Computed values

| Formula | Symmetry | System | Theory | CQ(¹¹B) [MHz] | ∫(ρ↑ − ρ↓) dV over the atom's Voronoi cell [electrons] |
|---|---|---|---|---|---|
| BN | F-43m | vacancy of B, charge 0, spin 3/2, about Td symmetry, nucleus: B with 4 N at 1.56 Å, 2.88 Å from the atom with the most spin, mean of 12 alike | r2SCAN on HSE06 geometries | 0.01 | -0.002 |